formula  space group  method  remark  highest-frequency Γ mode without LO–TO splitting [cm^-1]
CdHg4S3Te2  Imm2  PET-OMAD-S (machine-learned potential)  without LO-TO splitting  240